Calculated properties

Compound  Space group  Case  Theory  Spin-up minus spin-down electron count in the atom's Voronoi cell [electrons]  l = 0 projected spin population in the atom's PAW sphere [electrons]  p contribution to the site's PAW-sphere spin magnetisation [electrons]  Atomic d spin population ρ$_{d}$ (PAW sphere) [electrons]
diamond cubic elemental silicon  Fd-3m, #227  In–Sn complex (InSi–SnSi), charge 0, spin 1/2, about C3v symmetry, nucleus: Si with 4 Si at 2.34 to 2.36 Å, 6.14 Å from the atom with the most spin, mean of 3 alike  DFT-HSE06  0.027  0.001  0.011  0.001